Computed values

As measured, SiC (P63mc) has a band gap of 3.3 eV (2H). Within GW (G₀W₀@PBEsol), wurtzite SiC is found to have a theoretical electronic band gap of 3.17 eV.
ZrSnSe4 (No. 65) (P = 4.5 GPa) was studied in r²SCAN, where its maximum first-shell bond length around selenium equals 2.705 Å and its relative change in volume ΔV/V0 equals -5.971 %.
TiTa2NbC4 (No. 12) was studied in revTPSS, where its DOS near EF (about ±0.2 eV) equals 0.324 states/eV per atom.
MnFeCoPd (No. 38) was studied in GGA-PBE, where its net spin moment equals 2.17 Bohr magnetons per atom.
TaGe (No. 216) was studied in rev-vdW-DF2, where its DOS near EF (about ±0.2 eV) equals 0.806 states/eV per atom and its average Fermi velocity equals 3.891 10⁵ m/s.
Within r²SCAN, SnWSe4 (P2/m) (remark: doubtful: it includes the strain energy of another functional's geometry) is found to have an E_form of -0.32 eV atom⁻¹.
A sheet of C (-0.5% uniaxial strain in its plane, at right angles to a shortest lattice vector) was studied in WC, where its theoretical electronic band gap equals 0.00 eV.
ordered Ta0.5Nb0.5Al5 (No. 149) was studied in r²SCAN (remark: doubtful), where its DOS near EF (about ±0.4 eV) equals 0.454 states/eV per atom.
Within r²SCAN, SrSbO3 (No. 221) is found to have an atomic volume of 14.6 Å3/atom.
ScBiFe2O6 (No. 146) (biaxially strained by -3% in the (0001) plane) was studied in LDA, where its DOS near EF (about ±0.2 eV) equals 0.557 states/eV per atom, its spin polarization P close to the Fermi level equals -65.73 %, its largest single-site spin moment (m_max) equals 3.256 μ_B, its E_strained − E_unstrained equals 19.64 meV per atom and its average of the two in-plane principal stresses (tension taken as positive) equals -9.812 GPa.
Within GGA-PBE, Nd3Fe3Si8 (No. 71) is found to have a lattice parameter a of 4.028 Å, a cell parameter along the b axis of 9.797 Å and a c-axis length of 11.64 Å.
Hf5ZrN6 (P-6m2) was studied in GGA-PBE, where its theoretical electronic band gap equals 0.00 eV.